Y₆Ni₁₃Al₄ (space group Im3̄m, cubic) by r²SCAN -> colour CIELAB (L*) 81, colour CIELAB (a*) 0.00, colour CIELAB (b*) 8, colour CIELAB (C*) 8
Ni₂AuIn (space group I4̄m2, tetragonal) by r²SCAN -> colour CIELAB (L*) 77, colour CIELAB (a*) 3, colour CIELAB (b*) 6, colour CIELAB (C*) 7
MgNiCu₂ (space group P4/mmm, tetragonal) by r²SCAN -> colour CIELAB (L*) 83, colour CIELAB (a*) -3, colour CIELAB (b*) 1, colour CIELAB (C*) 3
YCu2Al5 (space group Immm) by r²SCAN -> colour CIELAB (L*) 84, colour CIELAB (a*) -3, colour CIELAB (b*) -2, colour CIELAB (C*) 3